Calculated properties

Q: What does HSE06 give for NaLaSiS4 in P21?
A: The calculated smallest valence-to-conduction band separation at the same k-point is 3.80 eV and the calculated electronic band gap E$_g$ with SOC included is 3.72 eV.

Q: What does HSE06 give for CuMoSbO$_6$ in No. 102?
A: The calculated smallest valence-to-conduction band separation at the same k-point is 2.23 eV.

Q: What does HSE06 give for La3Zn2Sb3O14 in R-3m?
A: The calculated smallest valence-to-conduction band separation at the same k-point is 4.00 eV, the calculated electronic band gap E$_g$ with SOC included is 3.99 eV and the calculated lowest direct bandgap including spin-orbit interaction is 3.99 eV.

Task: estimate the HSE06 result for Ag$_2$Mg$_3$(AsO$_4$)$_3$ in No. 15.
Answer: calculated smallest valence-to-conduction band separation at the same k-point 2.14 eV

Q: What does r²SCAN+rVV10 give for cesium chromium sulfide (Cs$_5$Cr$_2$S$_6$) in No. 1?
A: The calculated smallest valence-to-conduction band separation at the same k-point is 0.44 eV.

Q: What does HSE06 give for silver aluminum tin sulfide (AgAlSnS$_4$) in No. 82?
A: The calculated smallest valence-to-conduction band separation at the same k-point is 2.86 eV, the calculated electronic band gap E$_g$ with SOC included is 2.74 eV and the calculated lowest direct bandgap including spin-orbit interaction is 2.85 eV.

Task: estimate the r²SCAN+rVV10 result for cesium zirconium chloride (Cs$_3$Zr$_2$Cl$_9$) in No. 194.
Answer: calculated smallest valence-to-conduction band separation at the same k-point 0.99 eV

Q: What does HSE06 give for magnesium iridium oxide (MgIr$_2$O$_6$) in No. 136?
A: The calculated smallest valence-to-conduction band separation at the same k-point is 1.00 eV.

Q: What does HSE06 give for tantalum platinum sulfide (Ta$_2$PtS$_5$) in No. 63?
A: The calculated smallest valence-to-conduction band separation at the same k-point is 0.40 eV, the calculated electronic band gap E$_g$ with SOC included is 0.41 eV and the calculated lowest direct bandgap including spin-orbit interaction is 0.41 eV.

Task: estimate the GW (G0W0@r²SCAN) result for lanthanum zinc oxide (La$_2$ZnO$_4$) in No. 12.
Answer: calculated smallest valence-to-conduction band separation at the same k-point 5.11 eV, quasiparticle weight at the valence band maximum 0.76, quasiparticle weight at the conduction band minimum 0.83, calculated electronic band gap E$_g$ with SOC included 5.04 eV and calculated lowest direct bandgap including spin-orbit interaction 5.11 eV

Task: estimate the HSE06 result for potassium cadmium bromide (K$_4$CdBr$_6$) in No. 167.
Answer: calculated smallest valence-to-conduction band separation at the same k-point 4.64 eV and calculated electronic band gap E$_g$ with SOC included 4.46 eV

Task: estimate the HSE06 result for magnesium manganese gallium oxide (MgMn$_2$GaO$_6$) in No. 1.
Answer: calculated smallest valence-to-conduction band separation at the same k-point 1.53 eV